crystal	space group	system	functional	remark	energy of substitution [eV]
Hf2PtAl2	P4/mbm	Ga substituting for Al, 1 in 16	optB88-vdW	doubtful: it includes the strain energy of another functional's geometry	0.06
Ga4NP2As	P-4m2	S-on-P substitution, 1 out of 8	PET-OMat-S+D3(BJ) (machine-learned potential)	-	-0.48
ordered Hf0.5Ti0.5CuGe2	P4mm	Zr-on-Ti substitution, 1 out of 4	HSE06 hybrid DFT	-	-0.65
L12 TiCo3	Pm-3m	Pd substituting for Co, 1 in 24	r2SCAN meta-GGA	doubtful	-0.39
MnNi6Ga	P4/mmm	Cu-on-Ni substitution (next to 4 Mn and 8 Ni), 1 out of 24	GGA-PBEsol	-	0.23
zinc orthosilicate-V	-	Ag-on-Zn substitution (site 2 of 3), 1 out of 8	GGA-PBEsol	-	3.69
La2CrO6	C2/c	S-on-O substitution (site 3 of 3), 1 out of 24	GGA-PBEsol	-	3.48
Hf2GaN	R-3m	Zr-on-Hf substitution, 1 out of 14	r2SCAN+rVV10+SOC	doubtful: it includes the strain energy of another functional's geometry	-0.20
ordered NaBr0.2I0.8	I4/mmm	Se-on-I substitution (site 2 of 2), 1 out of 12	r2SCAN meta-GGA	-	2.38
AcCN2F	P21/m	Ge substituting for C, 1 in 6	MACE-MPA-0 (machine-learned potential)	-	3.09
ScIn2N3	P-3m1	Mg-on-Sc substitution, 1 out of 4	r2SCAN meta-GGA	-	3.57
Sr5Pd2In	Fmmm	La substituting for Sr (3-fold site), 1 in 20	HSE06 hybrid DFT	-	-0.14
geikielite (magnesium metatitanate)	-	Ru-on-Ti substitution, 1 out of 14	GGA-PBEsol	-	7.43
Ba2Cu6P3	P-62m	Ca substituting for Ba, 1 in 6	mBEEF	doubtful: it includes the strain energy of another functional's geometry	1.01
V2Al3	P4/m	Cd substituting for Al (next to 6 Al and 6 V), 1 in 18	GGA-PBEsol	-	1.00
ordered W0.75Mo0.25S1.25Te0.75	P3m1	Nb-on-W substitution (site 1 of 3), 1 out of 9	DFT-LDA	doubtful: it includes the strain energy of another functional's geometry	-0.97
HfSnS4	P3m1	Lu-on-Hf substitution (site 1 of 2), 1 out of 6	r2SCAN+D3(BJ)	doubtful	0.61
Nb2AlC MAX phase	-	Pt-on-Al substitution, 1 out of 8	r2SCAN meta-GGA	doubtful	0.22
tribarium silicate	I4/mcm	Nb-on-Si substitution, 1 out of 4	r2SCAN+rVV10	-	3.69
CuSnSb	F-43m	Ni substituting for Cu, 1 in 8	WC	doubtful: it includes the strain energy of another functional's geometry	-0.41
beryllium telluride	P42/mnm	I-on-Te substitution, 1 out of 16	OFR2	-	1.89
Pt4CuSe8	R-3m	S-on-Se substitution (3-fold site), 1 out of 16	HSE06 hybrid DFT	-	0.11
In3Al3As4Sb2	Cm	Pb-on-In substitution (next to 2 As and 2 Sb), 1 out of 9	GGA-PBEsol	doubtful	0.99
GaSiTe4	I-4	Al-on-Ga substitution, 1 out of 8	HSE06 hybrid DFT	-	-0.32
SrRuRhP2	I-4m2	Zr substituting for Sr, 1 in 5	r2SCAN meta-GGA	-	2.45
ZrAuGe2	P4/mmm	Pd-on-Au substitution, 1 out of 8	r2SCAN+SOC	doubtful: it includes the strain energy of another functional's geometry	-0.77
Hf2Ge	I4/mcm	Zr substituting for Hf, 1 in 16	SevenNet-l3i5 (machine-learned potential)	-	-0.12
Na2ZrGe2O7	P-1	S substituting for O (site 4 of 7), 1 in 14	GGA-PBEsol	-	2.54
TiTaRu2	Cmmm	Fe-on-Ru substitution (site 1 of 2), 1 out of 12	SevenNet-0 (machine-learned potential)	-	0.58
ordered In0.875Ga0.125As0.5Sb0.5	Pm	Te-on-As substitution (site 4 of 4), 1 out of 8	r2SCAN meta-GGA	doubtful	0.15
Ti3S4Se2	P3m1	As-on-Se substitution (site 2 of 2), 1 out of 8	r2SCAN+D3(BJ)	-	1.75
ZrI2Cl	Ama2	Hf substituting for Zr, 1 in 8	optB88-vdW	-	0.24